Simulation summary

According to PBE+D3(BJ), NbSSe [#160] has an energy of formation of -1.01 eV per atom.
At the DFT (PBEsol) level, AlGa$_{2}$SbAs$_{2}$ [#156] shows a volume of 24.9 Å³ per atom.